Within r2SCAN on PBEsol geometries, Mg randomly substituted for Cu in cubic Cu (copper) in Fm-3m, no. 225 (c = 12.0/100 per lattice site) is found to have an approx. Cu share of PDOS(EF) of 97 % and an approx. Mg share of PDOS(EF) of 3 %.
A surface Ta atom (bonded to 10 Ta, and to Si of the adsorbate; 0.1 Å above the adsorbate-free surface's top heavy atom) beside reacted SiH3(NiPr2) (split into C6H14NSi (on Ta) and 3 × H (on Ta)) on bare Ta(110) (coverage 0.81 per nm²) was studied in r2SCAN ΔSCF on r2SCAN+rVV10 geometries (remark: its lab check passed, but had no case like this; other products may be lower), where its Ta 4f7/2 binding energy (referenced to the Fermi level, calibrated to one measured line) equals 22.07 eV, its Ta 4f7/2 CLS relative to the substrate component equals 0.51 eV, its initial-state contribution to the Ta 4f7/2 core-level shift relative to the substrate peak equals 0.64 eV and its final-state relaxation term in BE(Ta 4f7/2) − BE(substrate Ta 4f7/2) equals -0.13 eV.
A Zn atom (bonded to 5 O; to 4 O without the defect; 3.29 Å from the defect) at an O vacancy holding two H (charge 0; as two H on metals; the missing O was bonded to 2 Ga and 2 Zn; nearest metals Ga at 2.2 Å, Ga at 2.4 Å, Zn at 2.5 Å, Zn at 2.6 Å and Ga at 3.6 Å) in gallium zinc oxide (amorphous, 2 Ga per 1 Zn) was studied in LAK on r2SCAN geometries (remark: such values missed their lab check; a learned potential made the glass), where its C_Q(⁶⁷Zn) equals -19.3 MHz.
the reaction Ta((CH3)3CN)(N(CH3)2)3(NH2)* + H* → Ta((CH3)3CN)(N(CH3)2)2(NH2)* + HN(CH3)2* on N-terminated ε-TaN(10-11) was studied in harmonic transition-state theory on rev-vdW-DF2 (remark: this method missed its lab check on barriers; only an estimate, as no saddle converged; further bonds break past the saddle), where its log10 of the forward rate coefficient in s⁻¹ per surface site at 200 °C, for unit coverages of the reactants equals -7.8, its log10 of the forward rate coefficient in s⁻¹ per surface site at 300 °C, for unit coverages of the reactants equals -4.1, its log10 of the forward rate coefficient in s⁻¹ per surface site at 400 °C, for unit coverages of the reactants equals -1.6 and its log10 of the site-normalized backward rate constant in s⁻¹ at unit coverages, 300 °C equals -12.6.
Within HSE06 hybrid DFT, the vacancy-molybdenum pair (V_In–Mo_In) in bixbyite indium oxide in Ia-3, no. 206 (ground-state structure at each charge state q) (remark: not checked against measurements) is found to have a ΔEf (q = 0) at a hydrostatic volume change ΔV/V0 = -1.5% of -9 meV, a ΔEf (q = 0) at a hydrostatic volume change ΔV/V0 = +1.5% of -14 meV, a change in defect formation energy at -2% biaxial strain in the (001) plane, most favorable orientation, charge state 0 of -115 meV, a change in defect formation energy at +2% biaxial strain in the (001) plane, most favorable orientation, charge state 0 of -150 meV, an E_form(ε = -1%) − E_form(ε = 0), uniaxial σ ∥ [110], q = 0, lowest-energy orientation of -36 meV and an E_form(ε = +1%) − E_form(ε = 0), uniaxial σ ∥ [110], q = 0, lowest-energy orientation of -24 meV.
Within r2SCAN meta-GGA, the 9 O atoms (those within 4 Å of the defect) at an O vacancy (charge 0; the missing O was bonded to 3 In; nearest metals In at 2.3 Å, In at 2.3 Å, In at 2.4 Å, In at 2.8 Å and In at 3.2 Å) in indium zinc oxide (amorphous, 5 In per 1 Zn) (remark: not checked against measurements; a learned potential made the glass) is found to have a mean O 1s binding energy shift in the initial-state approximation, relative to the same atoms without the defect of 0.08 eV.
Within B3LYP-D4/C-PCM with no outer waters, aqueous [YBr(H2O)7]²⁺ (square antiprismatic, singlet) is found to have a highest ν_harm of 3831 cm⁻¹.
Within HSE06 on r2SCAN geometries, an O atom (bonded to 3 Ga; 3.52 Å from the defect) at interstitial H (charge -1; as a hydroxyl; nearest metals Ga at 2.4 Å, Ga at 2.4 Å, Ga at 2.6 Å, Ga at 2.6 Å and Ga at 2.6 Å) in a-Ga2O3 (remark: such values missed their lab check; a learned potential made the glass; metals trap two of the electrons; includes a lasting rearrangement of the glass) is found to have a ¹⁷O QCC (C_Q) of 6.93 MHz.
Within r2SCAN + T-matrix and Boltzmann transport, chromium on the tin site in tetragonal rutile tin dioxide (1×10^20 uncharged defects per cm³, each with 2 unpaired electrons, mean over directions) (remark: this method missed its lab check; leaves out scattering by the defect's spin or reorientation) is found to have a lattice thermal conductivity at 300 K with a boundary scattering length of 20 nm of 10.6 W/(m K), a lattice thermal conductivity at 300 K with a boundary scattering length of 100 nm of 19.7 W/(m K) and a lattice thermal conductivity at 300 K with a boundary scattering length of 1000 nm of 30.9 W/(m K).
Within r2SCAN ΔSCF on r2SCAN+rVV10 geometries, a surface Si atom (bonded to 3 N, and to C and Mg of the adsorbate; 0.2 Å below the adsorbate-free surface's top heavy atom) beside reacted MgCp2 (split into C5H5Mg (on N and Si) and C5H5 (on Si)) on clean β-Si3N4(0001) slab (adsorbed at a surface density of 0.67 × 10¹⁴ per cm²) (remark: its lab check passed, but had no case like this; the surface is metastable, as it has a lower form; other products may be lower) is found to have a Si 2p3/2 BE (vs. E_vac of the adsorbate-free surface, one-point calibration to experiment) of 107.33 eV, a Si 2p3/2 CLS relative to the substrate component of 0.52 eV, an initial-state contribution to the Si 2p3/2 core-level shift relative to the substrate peak of 0.79 eV and a final-state relaxation term in BE(Si 2p3/2) − BE(substrate Si 2p3/2) of -0.27 eV.
Si dangling-bond defect of the Si_2O≡Si type near the interface of HfO2 on Si(001) (0.6 Å into the Si from interface 2, the lower (001) face of Si against HfO2, total charge 0, reaction: Si-H + H2O → Si-OH + H2) was studied in HISS + transition-state theory with a kT/h prefactor (remark: one path at one site in one model; more than one step, with one saddle converged; not checked against measurements), where its log10 of the ZPE-corrected forward rate constant in s⁻¹ at 125 °C equals -9.6, its log10 of the ZPE-corrected forward rate constant in s⁻¹ at 400 °C equals -0.2, its log10 of the backward rate constant in s⁻¹, including ZPE correction, at 125 °C equals -21.2 and its log10 of the backward rate constant in s⁻¹, including ZPE correction, at 400 °C equals -7.0.
The removal of one surface atom as SiO(g) on Si0.5Ge0.5(100) p(2×2) buckled-dimer surface with 6.5 O atoms nm⁻² adsorbed on the initially clean surface (surface area of 1.23 nm² per cell) was studied in RPBE//r2SCAN+rVV10 (remark: not checked against measurements; a rebuilt layer, which a real surface needn't reach; an upper bound; one random arrangement of the alloy), where its energy cost of removal at the easiest site found, with any ligands abstracted from the surface equals 2.35 eV.
polar orthorhombic (Pca21) Hf0.25Zr0.75O2 with Si on 6.25% of the cation sites (stress-free, one quasi-random Zr23Hf7Si2O64 cell, single domain, axis 1 the long one and 3 along the polarization as counted from fluorite) was studied in r2SCAN+rVV10 (remark: not checked against measurements; a more distorted form of the stress-free polar phase is lower), where its clamped-film piezoelectric coefficient d33,f along c equals -5.51 pm/V.
Within rev-vdW-DF2, an ordered monolayer of the thiol C11H25NS (R-SH → RS* + ½ H2, R = 11-aminoundecyl) on clean Ir(111) (4.49 molecules per square nanometre, with 2 in the computational cell) is found to have a number of gauche defects in the tails of 0 per cell, an average number of bonds between adsorbate and surface, Nb of 2.5 per molecule and an avg. bond length, adsorbate S to substrate Ir of 2.47 Å.
Within r2SCAN meta-GGA, a substitutional B at the Si dangling-bond site (three N neighbours) near the interface between Si3N4 and the polar faces of GaN (interface 2 between GaN (N face, (000-1)) and amorphous Si3N4, 1.0 Å into the Si3N4) (remark: one site in one model; shallow levels aren't counted) is found to have a stable charge state q for EF anywhere in the GaN band gap of 0.00 e.
Within r2SCAN+rVV10, the reaction Ti* + 4 F* + 2 NH3(g) → Ti vacancy + TiF4(NH3)2(g) at a top Ti atom (originally bonded to 4 O and 2 F) on fluorinated anatase TiO2(101) (10.3 F nm⁻²) (surface area of 1.16 nm² per cell) (remark: not checked against measurements) is found to have an energy change of the overall reaction per etched atom of 2.01 eV.
Within rev-vdW-DF2, atomic H adsorbed on Ru/Si-terminated CsCl-type RuSi(110) precovered with 9.3 SiCl per nm² (in-plane cell area 0.97 nm²) (remark: the surface itself rearranges; an adsorbed state may be short-lived; the layer has a lower arrangement that the search missed) is found to have a total net Bader charge summed over the adsorbate atoms of -0.15 e, an adsorption-induced work function change of 0.30 eV and a highest-frequency harmonic mode of the adsorbate of 1837 cm⁻¹.
Substitutional strontium in diamond cubic silicon (q = +1, spin 1/2, with off-center relaxation of Sr, defects at 1×10²⁶ m⁻³, phonon-electron scattering omitted) was studied in r2SCAN + T-matrix and Boltzmann transport (remark: this method missed its lab check on dopants that give free carriers; leaves out scattering by the defect's spin or reorientation; rough, as its spin state depends on the k-points; rough, as an atom is too loosely held to be harmonic), where its ⟨τph-def⁻¹⟩ at 1 THz (mass difference only) equals 0.13 ns⁻¹, its ⟨τph-def⁻¹⟩ at 1.5 THz (mass difference only) equals 0.83 ns⁻¹, its ⟨τph-def⁻¹⟩ at 2 THz (mass difference only) equals 3.8 ns⁻¹, its ⟨τph-def⁻¹⟩ at 3 THz (mass difference only) equals 99 ns⁻¹, its ⟨τph-def⁻¹⟩ at 4 THz (mass difference only) equals 93 ns⁻¹ and its ⟨τph-def⁻¹⟩ at 6 THz (mass difference only) equals 48 ns⁻¹.
Within r2SCAN meta-GGA, Zn-substituted SiGe (F-43m, Ge-site dopant fraction 6.25%, dopant concentration 1.5×10²¹ cm⁻³) (ordered alloy supercell, periodic charge-neutral doping, pristine r2SCAN lattice constants) (remark: the same calculation in HSE06 missed its lab check) is found to have a relative change in the optical effective mass due to spin-orbit coupling for the undoped host at the same hole density in the rigid-band approximation of 3 %.
The reaction Ge-S + H2S → Ge-SH + H-S of one molecule with one Ge-S bond in GeS2 (amorphous) (single reaction site picked for a low TS: breaking bond 2.14 Å, first shell of attacked Ge 3 S, first shell of leaving S 2 Ge, angle at leaving atom 100°) was studied in r2SCAN+rVV10 (remark: this method missed its lab check on reaction energies; a learned potential made the glass; the attacked bond doesn't fully break), where its reaction energy relative to the gas-phase molecule and the pristine glass (negative = exothermic) equals -0.91 eV.
Within PBEsol on HSE06 geometries, the tin-magnesium pair (Sn_Hf–Mg_Hf) in monoclinic hafnium oxide (charge -1, spin 1/2, about C1 symmetry, nucleus: Sn with 7 O at 2.04 to 2.36 Å, part of the defect, 2.21 Å from the atom with the most spin) (remark: this charge is never the stable one) is found to have a local spin population from Voronoi analysis of -0.005 electrons.
Within r2SCAN meta-GGA, an In atom (bonded to 6 O at 2.10 to 2.32 Å) in indium zinc oxide (amorphous, 2 In per 1 Zn) (pristine, quenched model 7) (remark: such values missed their lab check, which had only other elements; a learned potential made the glass; the sign means little, as η is near 1) is found to have a nuclear quadrupole interaction constant C_Q(¹¹⁵In) of -160 MHz and an electric-field-gradient (EFG) asymmetry η of 0.91.
A Ga atom (bonded to 5 O; 2.79 Å from the defect) at interstitial H (charge -1; as a hydroxyl; nearest metals Ga at 2.5 Å, Ga at 2.5 Å, Ga at 2.8 Å, In at 2.8 Å and In at 3.0 Å) in amorphous In-Ga-Zn oxide (In:Ga:Zn = 1:2:1) was studied in LAK on r2SCAN geometries (remark: such values missed their lab check; a learned potential made the glass; it may ionize in a larger cell; metals trap two of the electrons, and in HSE06 such forms are almost never as stable as charge +1; includes a lasting rearrangement of the glass; the sign means little, as η is near 1), where its ⁷¹Ga C_Q equals -37.1 MHz.
Palladium on the lead site in rhombohedral ordered PbZr0.5Ti0.5O3 in R3m, no. 160 (Wyckoff 3a site, 9-fold coordinated by O, mean neighbour distance 2.77 Å) was studied in r2SCAN with HSE06 band edges (remark: a lower state may be missing; a charge may not be stable), where its zero-phonon energy for hole capture at a centre of charge -1 equals 2.40 eV, its structural relaxation energy after a defect of charge -1 captures a hole equals 1.22 eV, its mean phonon energy Eph for capture of a hole by the -1 charge state equals 49 meV, its classical hole capture barrier (q = -1) equals 0.28 eV and its full width at half maximum of the emission band at 300 K for hole capture at charge -1 equals 0.67 eV.